Calculated properties

According to PBEsol ΔSCF on r2SCAN+rVV10 geometries, a surface Rh atom (bonded to 9 Rh, and to O and C of the adsorbate; level with the adsorbate-free surface's top heavy atom) beside the adsorbed product of the step CoCp(CO)2 → Co(C5H5)(CO)* + CO* on bare (111)-oriented rhodium surface (coverage 1.01 × 10¹⁴ cm⁻²) (remark: its lab check passed, but had no case like this; the product may have lower forms) has a Rh 3d5/2 binding energy (referenced to the Fermi level, calibrated to one measured line) of 307.03 eV and a ΔE_B(Rh 3d5/2) relative to the substrate line of -0.19 eV.